RPBE run on Ta_2 cluster on the clean W-terminated WC(0001) surface, lowest-energy structure found, unreacted with the surface (remark: the same calculation in r2SCAN+rVV10 missed its lab check) finished: energy gain per atom on clustering of isolated adatoms (positive if clustering is favourable) = 0.34 eV, E_(N−1) + E_1 − E_N (adsorbed clusters and isolated adatom) = 0.67 eV, formation energy per metal atom (reference: bulk metal) = 1.30 eV, E_b/n relative to isolated gas-phase atoms (positive = bound) = 6.17 eV
RPBE run on adsorbed platinum cluster of 2 atoms on the clean Ta-terminated θ-TaN(0001) surface, lowest-energy structure found, unreacted with the surface (remark: the same calculation in r2SCAN+rVV10 missed its lab check) finished: energy gain per atom on clustering of isolated adatoms (positive if clustering is favourable) = -0.12 eV, E_(N−1) + E_1 − E_N (adsorbed clusters and isolated adatom) = -0.23 eV, formation energy per metal atom (reference: bulk metal) = -1.55 eV, E_b/n relative to isolated gas-phase atoms (positive = bound) = 6.38 eV
HSE06+D3(BJ)//r²SCAN+rVV10 run on W2 adsorbed on NH₂-terminated α-cristobalite SiO₂(101) with 4.9 groups per nm², lowest-energy structure found, unreacted with the surface (remark: the same calculation in r2SCAN+rVV10 missed its lab check; may include a change of the surface itself; rests on an intact structure that is metastable against reacting with the surface; the surface is metastable, as it has a lower form) finished: energy gain per atom on clustering of isolated adatoms (positive if clustering is favourable) = 1.76 eV, E_(N−1) + E_1 − E_N (adsorbed clusters and isolated adatom) = 3.51 eV
rev-vdW-DF2 run on Pt_5/hydroxylated α-Al₂O₃(0001) with 15.3 μ-OH per nm², lowest-energy structure found, unreacted with the surface (remark: the same calculation in r2SCAN+rVV10 missed its lab check) finished: energy gain per atom on clustering of isolated adatoms (positive if clustering is favourable) = 1.67 eV, E_(N−1) + E_1 − E_N (adsorbed clusters and isolated adatom) = 2.57 eV, formation energy per metal atom (reference: bulk metal) = 2.20 eV, dissociation energy into adsorbed 3-atom and 2-atom clusters = 3.00 eV
rev-vdW-DF2 run on Mo_n cluster (n = 5) adsorbed on a 1T-phase SnS₂ monolayer, lowest-energy structure found, unreacted with the surface (remark: the same calculation in r2SCAN+rVV10 missed its lab check; a much lower form may have been missed; a larger cell may hold a lower, longer shape; rests on an intact structure that is metastable against reacting with the surface) finished: energy gain per atom on clustering of isolated adatoms (positive if clustering is favourable) = 0.01 eV, E_(N−1) + E_1 − E_N (adsorbed clusters and isolated adatom) = -0.92 eV, formation energy per metal atom (reference: bulk metal) = 1.86 eV, E_b/n relative to isolated gas-phase atoms (positive = bound) = 4.90 eV
PBEsol run on a 6-atom Cu cluster on TiN(111), with a full layer of NH in the places of the next N, lowest form found, unreacted with the surface (remark: the same calculation in r2SCAN+rVV10 missed its lab check; an idealized termination) finished: energy gain per atom on clustering of isolated adatoms (positive if clustering is favourable) = 0.23 eV, E_(N−1) + E_1 − E_N (adsorbed clusters and isolated adatom) = 0.46 eV, formation energy per metal atom (reference: bulk metal) = 1.49 eV, E_b/n relative to isolated gas-phase atoms (positive = bound) = 2.59 eV, dissociation energy into adsorbed 4-atom and 2-atom clusters = 0.74 eV, dissociation energy into adsorbed 3-atom and 3-atom clusters = 0.57 eV
rev-vdW-DF2 run on m-HfO₂(-111)-supported Ir_3 cluster (bare support), lowest-energy structure found, unreacted with the surface (remark: the same calculation in r2SCAN+rVV10 missed its lab check; rests on an intact structure that is metastable against reacting with the surface) finished: energy gain per atom on clustering of isolated adatoms (positive if clustering is favourable) = 1.84 eV, E_(N−1) + E_1 − E_N (adsorbed clusters and isolated adatom) = 2.93 eV, formation energy per metal atom (reference: bulk metal) = 2.80 eV, E_b/n relative to isolated gas-phase atoms (positive = bound) = 4.91 eV
PBEsol run on Ir3 cluster on Cu(111), lowest-energy structure found, unreacted with the surface (remark: the same calculation in r2SCAN+rVV10 missed its lab check) finished: energy gain per atom on clustering of isolated adatoms (positive if clustering is favourable) = 1.16 eV, E_(N−1) + E_1 − E_N (adsorbed clusters and isolated adatom) = 1.93 eV, formation energy per metal atom (reference: bulk metal) = 2.32 eV, E_b/n relative to isolated gas-phase atoms (positive = bound) = 6.06 eV
PBEsol run on W_5 cluster supported on a WSe₂ monolayer, lowest-energy structure found, unreacted with the surface (remark: the same calculation in r2SCAN+rVV10 missed its lab check; rests on an intact structure that is metastable against reacting with the surface) finished: energy gain per atom on clustering of isolated adatoms (positive if clustering is favourable) = 3.89 eV, E_(N−1) + E_1 − E_N (adsorbed clusters and isolated adatom) = 4.99 eV, dissociation energy into adsorbed 3-atom and 2-atom clusters = 6.73 eV
rev-vdW-DF2 run on a 4-atom Sb cluster on Si(111), with one CH3 on each top Si atom, lowest form found, unreacted with the surface (remark: the same calculation in r2SCAN+rVV10 missed its lab check) finished: energy gain per atom on clustering of isolated adatoms (positive if clustering is favourable) = 2.36 eV, E_b/n relative to isolated gas-phase atoms (positive = bound) = 2.51 eV, dissociation energy into adsorbed 2-atom and 2-atom clusters = 2.95 eV
rev-vdW-DF2 run on a 4-atom Sn cluster on bare AlN(10-10), lowest form found, unreacted with the surface (remark: the same calculation in r2SCAN+rVV10 missed its lab check) finished: energy gain per atom on clustering of isolated adatoms (positive if clustering is favourable) = 0.55 eV, E_(N−1) + E_1 − E_N (adsorbed clusters and isolated adatom) = 0.84 eV, dissociation energy into adsorbed 2-atom and 2-atom clusters = 1.25 eV
r²SCAN+rVV10 run on cluster of 5 Au atoms on the bare GaAs(110) surface, lowest-energy structure found, unreacted with the surface (remark: this method missed its lab check; may include a change of the surface itself; a larger cell may hold a lower, longer shape; the flat form isn't level) finished: energy gain per atom on clustering of isolated adatoms (positive if clustering is favourable) = 0.58 eV, E_(N−1) + E_1 − E_N (adsorbed clusters and isolated adatom) = 0.53 eV, formation energy per metal atom (reference: bulk metal) = 0.77 eV, E_b/n relative to isolated gas-phase atoms (positive = bound) = 3.05 eV, dissociation energy into adsorbed 3-atom and 2-atom clusters = 0.20 eV
r²SCAN+rVV10 run on supported cluster of 5 nickel atoms on bare β-Si₃N₄(0001), lowest-energy structure found, unreacted with the surface (remark: this method missed its lab check; the surface is metastable, as it has a lower form) finished: energy gain per atom on clustering of isolated adatoms (positive if clustering is favourable) = 0.04 eV, formation energy per metal atom (reference: bulk metal) = 0.35 eV, E_b/n relative to isolated gas-phase atoms (positive = bound) = 4.50 eV, dissociation energy into adsorbed 3-atom and 2-atom clusters = -0.24 eV
r²SCAN+rVV10 run on Au5 cluster on Al(111), lowest-energy structure found, unreacted with the surface (remark: this method missed its lab check; a larger cell may hold a lower, longer shape) finished: energy gain per atom on clustering of isolated adatoms (positive if clustering is favourable) = 0.17 eV, E_(N−1) + E_1 − E_N (adsorbed clusters and isolated adatom) = 0.26 eV, formation energy per metal atom (reference: bulk metal) = -0.05 eV, E_b/n relative to isolated gas-phase atoms (positive = bound) = 3.87 eV, dissociation energy into adsorbed 3-atom and 2-atom clusters = 0.26 eV
HSE06+D3(BJ)//r²SCAN+rVV10 run on a 6-atom Ru cluster on monolayer 1T-PtSe2, lowest form found, unreacted with the surface (remark: the same calculation in r2SCAN+rVV10 missed its lab check; rests on an intact structure that is metastable against reacting with the surface; the program warned about an electronic state) finished: energy gain per atom on clustering of isolated adatoms (positive if clustering is favourable) = 0.85 eV, E_b/n relative to isolated gas-phase atoms (positive = bound) = 3.57 eV, dissociation energy into adsorbed 4-atom and 2-atom clusters = 2.66 eV
PBEsol run on Ru2 cluster on Pt(111), lowest-energy structure found, unreacted with the surface (remark: the same calculation in r2SCAN+rVV10 missed its lab check; its magnetic state differs between methods) finished: energy gain per atom on clustering of isolated adatoms (positive if clustering is favourable) = 0.47 eV, E_(N−1) + E_1 − E_N (adsorbed clusters and isolated adatom) = 0.93 eV, formation energy per metal atom (reference: bulk metal) = 2.03 eV, E_b/n relative to isolated gas-phase atoms (positive = bound) = 5.74 eV
PBEsol run on a 4-atom Ir cluster on Ir(111), lowest form found, unreacted with the surface (remark: the same calculation in r2SCAN+rVV10 missed its lab check; a larger cell may hold a lower, longer shape) finished: energy gain per atom on clustering of isolated adatoms (positive if clustering is favourable) = 0.78 eV, E_(N−1) + E_1 − E_N (adsorbed clusters and isolated adatom) = 1.02 eV, formation energy per metal atom (reference: bulk metal) = 1.47 eV, E_b/n relative to isolated gas-phase atoms (positive = bound) = 6.91 eV, dissociation energy into adsorbed 2-atom and 2-atom clusters = 1.39 eV
PBEsol run on supported cluster of 6 cobalt atoms on bare β-Mo₂N(001), lowest-energy structure found, unreacted with the surface (remark: the same calculation in r2SCAN+rVV10 missed its lab check; the flat form isn't level) finished: energy gain per atom on clustering of isolated adatoms (positive if clustering is favourable) = 0.25 eV, formation energy per metal atom (reference: bulk metal) = 0.86 eV, E_b/n relative to isolated gas-phase atoms (positive = bound) = 4.96 eV
r²SCAN+rVV10 run on 2-atom Al cluster on bare NiSi(010), in the setting Pnma, whose b is the shortest axis, lowest energy found, reactions with the surface allowed (remark: this method missed its lab check; may include a change of the surface itself; it reacts with the surface, and a lower structure may well be missing; the thin slab distorts; the surface is metastable, as it has a lower form) finished: energy gain per atom on clustering of isolated adatoms (positive if clustering is favourable) = -0.08 eV, formation energy per metal atom (reference: bulk metal) = -0.70 eV, E_b/n relative to isolated gas-phase atoms (positive = bound) = 4.43 eV
r²SCAN+rVV10 run on graphene-supported Mg_6 cluster, lowest-energy structure found, unreacted with the surface (remark: this method missed its lab check; a larger cell may hold a lower, longer shape) finished: energy gain per atom on clustering of isolated adatoms (positive if clustering is favourable) = 0.49 eV, E_(N−1) + E_1 − E_N (adsorbed clusters and isolated adatom) = 0.59 eV, formation energy per metal atom (reference: bulk metal) = 1.18 eV, E_b/n relative to isolated gas-phase atoms (positive = bound) = 0.63 eV, dissociation energy into adsorbed 4-atom and 2-atom clusters = 1.28 eV, dissociation energy into adsorbed 3-atom and 3-atom clusters = 1.77 eV
r²SCAN+rVV10 run on a 6-atom Rh cluster on monolayer MoS2, lowest form found, unreacted with the surface (remark: this method missed its lab check) finished: energy gain per atom on clustering of isolated adatoms (positive if clustering is favourable) = 0.84 eV, E_(N−1) + E_1 − E_N (adsorbed clusters and isolated adatom) = 1.37 eV, formation energy per metal atom (reference: bulk metal) = 1.97 eV, E_b/n relative to isolated gas-phase atoms (positive = bound) = 3.82 eV, dissociation energy into adsorbed 4-atom and 2-atom clusters = 1.61 eV
PBEsol run on Au6 cluster on Rh(111), lowest-energy structure found, unreacted with the surface (remark: the same calculation in r2SCAN+rVV10 missed its lab check; a larger cell may hold a lower, longer shape) finished: energy gain per atom on clustering of isolated adatoms (positive if clustering is favourable) = 0.33 eV, E_(N−1) + E_1 − E_N (adsorbed clusters and isolated adatom) = 0.55 eV, formation energy per metal atom (reference: bulk metal) = 0.03 eV, E_b/n relative to isolated gas-phase atoms (positive = bound) = 3.70 eV, dissociation energy into adsorbed 4-atom and 2-atom clusters = 0.84 eV, dissociation energy into adsorbed 3-atom and 3-atom clusters = 0.84 eV
RPBE run on a 3-atom Al cluster on Ru(0001), with a quarter layer of O in hcp hollows (2×2), lowest form found, unreacted with the surface (remark: the same calculation in r2SCAN+rVV10 missed its lab check; rests on an intact structure that is metastable against reacting with the surface) finished: energy gain per atom on clustering of isolated adatoms (positive if clustering is favourable) = 0.10 eV, E_(N−1) + E_1 − E_N (adsorbed clusters and isolated adatom) = 0.30 eV, formation energy per metal atom (reference: bulk metal) = -0.28 eV, E_b/n relative to isolated gas-phase atoms (positive = bound) = 3.44 eV
rev-vdW-DF2 run on cluster of 3 Ag atoms on the bare MgO(100) surface, lowest-energy structure found, unreacted with the surface (remark: the same calculation in r2SCAN+rVV10 missed its lab check) finished: energy gain per atom on clustering of isolated adatoms (positive if clustering is favourable) = 0.75 eV, E_(N−1) + E_1 − E_N (adsorbed clusters and isolated adatom) = 0.70 eV, formation energy per metal atom (reference: bulk metal) = 1.45 eV, E_b/n relative to isolated gas-phase atoms (positive = bound) = 1.32 eV